Computed values

- non-crystalline In-Zn oxide of metal composition In:Zn = 1:5, O atom (bonded to 1 In and 3 Zn; 3.00 Å from the defect) at an O vacancy (charge +2; the missing O was bonded to 1 In and 3 Zn; nearest metals Zn at 2.2 Å, In at 2.3 Å, Zn at 2.3 Å, Zn at 2.5 Å and Zn at 3.3 Å): DFT-r2SCAN (remark: such values missed their lab check; a learned potential made the glass) quadrupole coupling C_Q of ¹⁷O -2.11 MHz, field-gradient asymmetry η 0.70
- gaseous AlCl(NEtMe), name: chloro(ethylmethylamido)aluminium: binary-encounter-Bethe (BEB) theory on G0W0 levels//ωB97X-D3(BJ) (remark: not checked against measurements) electron energy at the peak of the ionization cross section 68 eV
- tetragonal strontium titanate, Mo-on-Ti substitution (Mo$_\text{Ti}$), charge -1, spin 3/2, about C4h symmetry, nucleus: Ti with 6 O at 1.88 to 1.99 Å, 3.9 Å from the atom with the most spin, mean of 6 alike: r2SCAN on HSE06 geometries (remark: hardly checked against measurements for such a metal; much of the isotropic part may be the PAW potential's error; some of the distortion may be the host's own; the orbital term is left out, and may be large; in a test radical the isotropic part was over 25% off the all-electron value) isotropic ⁴⁷Ti hyperfine coupling a 0.92 MHz
- ordered Hf$_{0.5}$Zr$_{0.5}$O$_2$ in Pc, Cr-on-Hf substitution (Cr$_\text{Hf}$), spin magnetic moments of 3 and 4 μB in charge states -1 and -2, respectively: DFT-r2SCAN (remark: the host also self-traps holes; such barriers missed their lab check, and real ones can be far lower) classical capture barrier from the configuration-coordinate curves (hole capture at charge -2) 1.67 eV